Computed values

fluorinated m-HfO2(001) with 7.6 bridging F/nm², Si atom (in C6H15O3Si; bonded to 3 O, and to O of the surface) of reacted Si(OEt)4 (split into C6H15O3Si (on Hf and O) and C2H5O (on Hf)), θ = 0.95 nm⁻² by r2SCAN ΔSCF on r2SCAN+rVV10 geometries (remark: its lab check passed, but had no case like this; one of several forms of this termination; the surface is metastable, as it has a lower form; other products may be lower) => core-level Si 2p3/2 binding energy (from the vacuum level of the adsorbate-free surface, calibrated to one measured line) 108.40 eV